Computed values

We ran DD-PBE0 on interstitial H in amorphous InGaZnO4 of low density (5.53 g/cm³) (mean over sites) (remark: a learned potential made the glass; not checked against measurements; only 11 of 32 sites gave a value; in r2SCAN it would probably ionise first at some sites; a larger cell would probably lower r2SCAN's barrier at some sites) and found that its E_a,min of the single hop from H on metal to hydroxyl, q = -1 is 1.17 eV. When V_O in a-Ga-Zn-O (Ga:Zn = 5:1) (site average) is calculated with DD-PBE0 (remark: a learned potential made the glass; not checked against measurements), the lowest single-hop migration barrier of the vacancy in charge state +2 is 0.76 eV.